## Eu$_{2}$AlTaO$_{6}$ in Fm-3m
GGA-PBE results
bulk modulus: 175 GPa